| Crystal | Space group | Case | Theory | Remark | Result |
|---|---|---|---|---|---|
| zinc monoxide (ZnO) | - | Ag_{Zn}, lowest formation energy configuration for each q | HSE06 | not checked against measurements | Ω_rel for q = +1 with EF at the valence-band maximum 8.2 Å^3; Ω_rel for q = +1 with EF at the conduction-band minimum 10.7 Å^3; strain derivative of the defect formation energy, dE_f/dε, for biaxial tension in the (001) plane, q = +1, EF at the VBM -130 meV/%; strain derivative of the defect formation energy for uniaxial stress along [100] (tensile strain positive), charge state +1, EF at the VBM, minimum over defect orientations -70 meV/%; maximum strain derivative of the defect formation energy over orientations, uniaxial tension along [100], charge state +1, Fermi level at the VBM -20 meV/% |
| oxygen vacancy (V_O) close to the interface between amorphous SiO2 and amorphous InGaZnO4 | - | within non-crystalline SiO2, 5.6 Å from interface no. 1 | HISS | one site in one model; one charge is only metastable; a lower state of another sort isn't counted; the same calculation in HSE06 missed its lab check | E(+2/+1) − EV, with EV of amorphous InGaZnO4 3.97 eV |
| gaseous SbH(tBu)2 | - | name: bis(tert-butyl)hydridoantimony | PBE0-D3(BJ)//ωB97X-D3(BJ) | not checked against measurements | vertical ionization energy 7.86 eV; AIE 7.39 eV |
| pristine (110) facet of GaP | - | reaction GeH4(g) → GeH3* + H* (dissociative adsorption; GeH3 goes to the Ga atom and H to the P atom) at two bonded surface atoms (bare Ga and bare P), 1.25 nm² supercell | RPBE//r2SCAN+rVV10 | r2SCAN+rVV10 missed its lab check on barriers | energy barrier relative to the adsorbed reactants 1.24 eV; saddle-point energy relative to the reactant asymptote 1.34 eV; activation barrier for the reverse reaction 0.92 eV; overall energy barrier (largest rise from any state to a subsequent one) 1.34 eV |
| gaseous NiOCl2 | - | - | PW6B95-D3(BJ)//ωB97X-D3(BJ) | the singlet is spin-contaminated, so the true gap may be twice this | energy of the singlet relative to the quintet 28.4 kJ/mol |
| trigonal yttrium oxide fluoride | - | Se_{F} | HSE06 | - | Se–O nearest-neighbour bond length for charge +5 1.72 angstrom; displacement of Se from the lattice site in charge state +5 2.24 angstrom; Se–O nearest-neighbour bond length for charge +1 1.86 angstrom; displacement of Se from the lattice site in charge state +1 0.68 angstrom; Se–Y nearest-neighbour bond length for charge -1 2.56 angstrom; displacement of Se from the lattice site in charge state -1 0.15 angstrom |
| monoclinic HfO2(001) hydroxylated to 7.6 bridged OH groups/nm² | - | Cl atom (bonded to Hf of the surface; accepting an H bond from O) of reacted AlCl3 (split into AlCl2 (on Hf and O) and Cl (on Hf)), 0.95 nm⁻² coverage | HSE06 ΔSCF on r2SCAN+rVV10 geometries | not checked against measurements; other products may be lower | chemical shift ΔEb of the chlorine 2p3/2 binding energy relative to chlorine bonded to aluminum in AlCl3 vapour -3.77 eV |
| a-InGaZnO4 with 6.9 surface OH sites per nm² | - | band of the O-H stretch of hydrogen-bonded OH bonded to Ga and In (one mode per cell) at the reacting site before the step O-H* + WF6 → O-WF5* + HF, cell area 1.2 nm² | rev-vdW-DF2 | one small patch, and a learned potential made the glass | ⟨d⟩ of the stretching bonds 0.995 angstrom |
| 4H-carborundum | P6_3mc | Cl_{C}–Ti_{Si} complex, 4H polytype, charge 0, spin 1/2, on the quasi-cubic site of C and the quasi-cubic site of Si, about Cs symmetry, nucleus: C with 3 Si at 1.83 to 1.84 Å and 1 Ti at 2.03 Å, 2.03 Å from the atom with the most spin, mean of 2 alike | PBEsol on HSE06 geometries | the ground state is unsure | isotropic ¹³C hyperfine coupling constant -6.62 MHz; anisotropic ¹³C HFC A_aniso (A∥ = A_iso + 2A_aniso) 2.68 MHz; ∫(ρ↑ − ρ↓) dV over the atom's Voronoi cell 0.031 electrons |
| clean Au(111) | - | ordered monolayer of the phosphonic acid C11H25O3P (R-PO(OH)2 → RPO3H* + ½ H2, R = undecyl), surface density 3.92 molecules per nm², 2 in each cell | optB88-vdW on rev-vdW-DF2 geometries | not checked against measurements; noisy by about 0.05 eV; without the herringbone reconstruction | substrate workfunction (WF) before SAM deposition 5.51 eV |
| amorphous Ga2O3 | - | O atom (bonded to 3 Ga; 3.63 Å from the defect) at interstitial H (charge +1; as a hydroxyl; nearest metals Ga at 2.4 Å, Ga at 2.4 Å, Ga at 2.6 Å, Ga at 2.7 Å and Ga at 3.4 Å) | r2SCAN | not checked against measurements; a learned potential made the glass; without the cell's charged background, about 0.2 eV higher per unit of positive charge; with the core hole its sign may differ | O 1s BE shift (initial state only) vs. mean O BE of the defect-free film 0.73 eV; ΔEB(O 1s, initial state) with respect to the same site in the defect-free cell 0.18 eV |
| amorphous multicomponent oxide with In, Ga and Zn cations in a mole ratio of 3:2:1 | - | Ga atom (neighbours O at 1.82, 1.93, 2.00 and 2.15 Å; H at 1.62 Å; nearest metal In at 2.92 Å; 1.62 Å from the defect) at an O vacancy holding one H (charge +1; as H on metal; the missing O was bonded to 2 In, 1 Ga and 1 Zn; nearest metals Ga at 1.8 Å, Zn at 2.1 Å, In at 2.2 Å, In at 2.5 Å and In at 3.4 Å) | r2SCAN | not checked against measurements; a learned potential made the glass; without the cell's charged background, about 0.2 eV higher per unit of positive charge; with the core hole its sign may differ | Ga 1s BE shift (initial state only) vs. mean Ga BE of the defect-free film 0.25 eV; ΔEB(Ga 1s, initial state) with respect to the same site in the defect-free cell 0.14 eV |
| initially bare β-Si3N4(10-10), after adsorbing 4.5 H per nm² | - | reaction 1/2 H2(g) → H(surface), 1.32 nm² cell | r2SCAN+rVV10 | not checked against measurements; a rebuilt layer, which a real surface needn't reach | mean differential reaction energy over the range from zero to this coverage -1.69 eV; average reaction energy from 3.0 per nm² to this coverage -1.72 eV |
| amorphous SiO2 with 4.1 OH per nm² | - | band of the O-H stretch of hydrogen-bonded OH bonded to Si (the 2nd highest in wavenumber of 3 such; one mode per cell) at the reacting site after the step O-H* + SiMe3(NEt2) → O-SiMe2(NEt2)* + CH4, 1.5 nm² cell | PBEsol | not checked against measurements; one small patch, and a learned potential made the glass; the product may have lower forms; rough, from few k-points | infrared band strength per cell, summed over the two in-plane axes 2700 km/mol |
| amorphous multicomponent oxide with In, Ga and Zn cations in a mole ratio of 4:1:1 | - | In atom (bonded to 6 O; 3.84 Å from the defect) at an O vacancy (charge +2; the missing O was bonded to 2 In and 1 Ga; nearest metals In at 2.3 Å, Ga at 2.6 Å, In at 2.8 Å, Zn at 3.0 Å and In at 3.8 Å) | r2SCAN | not checked against measurements; a learned potential made the glass; without the cell's charged background, about 0.2 eV higher per unit of positive charge; with the core hole its sign may differ | In 1s BE shift (initial state only) vs. mean In BE of the defect-free film -0.27 eV; ΔEB(In 1s, initial state) with respect to the same site in the defect-free cell 0.08 eV |
| elemental silicon (Si) | Fd-3m | Ir on Si's site at the 30° Shockley partial, Burgers vector 1/6⟨112⟩, line along ⟨110⟩, glide plane (111), core structure: glide set, with its core atoms paired along the line, one defect per 15.4 Å of line | dielectric-dependent r2SCAN hybrid on r2SCAN geometries | the same calculation in r2SCAN missed its lab check | binding energy to the dislocation (positive = attractive) for a mid-gap Fermi level, charge state -1 at the core and +1 in the bulk 0.60 eV |
| (111)-oriented bixbyite Y2O3 with a clean surface | - | reaction Y(CH3COO)2* + CH3COOH(g) → Y(CH3COO)3* + H* (on O) at a top Y atom (originally bonded to 5 O), 1.94 nm² surface cell | RPBE//r2SCAN+rVV10 | not checked against measurements; a state may be metastable | ligand-uptake reaction energy -1.54 eV |
| AlP (F-43m) with Sn on 1.56% of the Al sites (3.8×10²⁰ cm⁻³) | - | periodic array of neutral dopants, at the undoped r2SCAN lattice, no spin-orbit coupling | r2SCAN | not checked against measurements | EF − EC (undoped host with the same number of electrons in jellium) 0.234 eV |
| Be/Hf co-doped zinc-blende GaN (16.7% Be and 16.7% Hf, as fractions of cation sites) | - | cell and ions relaxed to zero stress, single Ga32Be8Hf8N48 SQS cell | LDA | not checked against measurements | lattice parameter a 4.447 angstrom |
| otherwise chlorine-covered germanium (001)-(2×1) surface | - | reaction GeCl4(g) → GeCl3* + Cl* (dissociative adsorption) at the two atoms of one dimer (bare Ge and bare Ge), 2.56 nm² surface cell | r2SCAN+rVV10 | - | zero-point energy correction to the activation energy from the adsorbed state -0.01 eV; zero-point vibrational contribution to the energy of the activated complex, relative to the separated reactants 0.01 eV; change in zero-point energy on adsorption, before reaction 0.02 eV; difference in zero-point energy between the product and the separated reactants (product minus reactants) 0.03 eV |
| c-boron monoarsenide | - | W_{i}, charge state q = 0 | HSE06 (partly with r2SCAN force constants) + T-matrix | not checked against measurements; from a small supercell, whose images affect the defect strongly | lowest resonance frequency in phonon scattering from the phase shifts, including broad resonances 2.8 THz |
| Al3InAs4 | P-43m | Te_{As}, chemically ordered alloy | DD-RSH-CAM | a charge may not be stable; a further charge may be stable; this method missed its lab check | highest thermodynamically stable charge state 1 e; lowest stable charge state -1 e |
| Ni on a Si site at the Si-terminated NiSi2(111)/O-terminated α-quartz SiO2(0001) coincidence interface | - | antisite substitution for Si at a distance of 2.2 Å from the interface plane, one antisite per 0.88 nm², 7:4 surface-cell coincidence, 19.1° rotation, strain on SiO2 2.4% and 2.4% | r2SCAN | not checked against measurements; an idealized interface, with no sites tried inside the SiO2; the partner has distorted | segregation energy relative to a substitutional site in bulk NiSi2 (negative = favorable segregation) 1.25 eV |
| TaN | P-62m | cleavage on the (10-10) plane, ε-phase structure, cut between atomic planes 1.50 Å apart, with Ta and N outermost on one side and Ta on the other | r2SCAN | r2SCAN probably overstates the clean faces' magnetism | rigid-body separation energy E_sep at a crack opening of 1.05 Å 4.782 J/m2; rigid-body separation energy E_sep at a crack opening of 1.4 Å 5.792 J/m2; rigid-body separation energy E_sep at a crack opening of 1.9 Å 6.471 J/m2; rigid-body separation energy E_sep at a crack opening of 2.6 Å 6.851 J/m2; rigid-body separation energy E_sep at a crack opening of 3.6 Å 7.088 J/m2; unrelaxed cleavage energy at full separation 7.210 J/m2 |
| Sc/Mo co-doped tetragonal ZrO2 (P42/nmc) with 12.5% Sc and 6.25% Mo on the cation sites | - | cell and ions relaxed to zero stress, single Zr26Sc4Mo2O64 SQS cell | r2SCAN | the same calculation in r2SCAN+rVV10 missed its lab check | direction-averaged clamped-strain static permittivity 40.7; smallest principal value of εr^S (static) 22.4; middle principal static relative permittivity at fixed strain 47.0; highest principal static k value at fixed strain 52.7 |
| gas-phase dissociative electron attachment e⁻ + Hf(NiPr2)(OMe)3 → Hf(NiPr2)(OMe)2⁻ + OCH3 | - | - | r2SCAN-D4//ωB97X-D3(BJ) | not checked against measurements | 0 K thermochemical threshold energy 4.76 eV |
| cubic diamond (carbon) | - | Be_{C}–Sn_{C} complex, charge -1, spin 1/2, about C3v symmetry, nucleus: C with 4 C at 1.52 to 1.54 Å, 3.51 Å from the atom with the most spin, mean of 3 alike | r2SCAN on HSE06 geometries | - | ∫(ρ↑ − ρ↓) dV over the atom's Voronoi cell 0.025 electrons |
| H3PO4 attack on a Hf(OH)2F-OHf(OH)3 cluster representing HfO2 with Hf–O bond rupture in aqueous medium | - | 3 extra explicit H2O, [etchant] = 1 M, incoming ligand coordinates to the metal first | LC-ωPBE-D3(BJ)/SMD//B3LYP-D4 | this method missed its lab check; includes the metal's uptake of water; the metal may hold too few waters; forms with a further bridge, which can be much lower, were left out | ΔG of the product complex vs. separated reactants (25 °C) -126.7 kJ/mol |
| bare tetragonal SrTiO3(001), TiO2-ended | - | ordered monolayer of the thiol C6H6S (R-SH → RS* + H*, R = phenyl, H* on a surface anion) | rev-vdW-DF2 | not checked against measurements; a small difference, which magnifies errors; at one density or more, not every molecule is bonded to the surface; at one density or more, protons moved, so the layer isn't quite the equation's product | reaction energy ΔEr per molecule inserted into the monolayer (from 3.30 to 4.95 molecules/nm², negative if downhill) -0.7 eV |
| TiAl | P4/mmm | interstitial Ar, under 1 bar of Ar, if no compound forms | r2SCAN | not checked against measurements; run without spin, though r2SCAN would give the crystal moments | log10 of the equilibrium concentration of dissolved Ar in atoms per host atom at 100 °C -122.5; log10 of the equilibrium concentration of dissolved Ar in atoms per host atom at 400 °C -71.1; log10 of the equilibrium concentration of dissolved Ar in atoms per host atom at 800 °C -47.2 |
| HI/Si-terminated NbSi2(10-12) with an I precoverage of 5.2 nm⁻² | - | surface cell area 1.53 nm² | rev-vdW-DF2 | - | total net Bader charge summed over the adsorbate atoms 0.00 e; ΔWF on adsorption -0.06 eV; harmonic ν_max of the adsorbate 1518 cm⁻¹ |
| amorphous In-Ga-O with In:Ga = 1:5 | - | O atom (bonded to 1 In and 2 Ga; 2.75 Å from the defect) at an O vacancy (charge +2; the missing O was bonded to 1 In and 2 Ga; nearest metals Ga at 1.9 Å, In at 2.2 Å, Ga at 2.3 Å, Ga at 3.2 Å and Ga at 3.3 Å) | r2SCAN | such values missed their lab check; a learned potential made the glass | ¹⁷O NMR quadrupolar coupling parameter C_Q 5.49 MHz; η (EFG) 0.32 |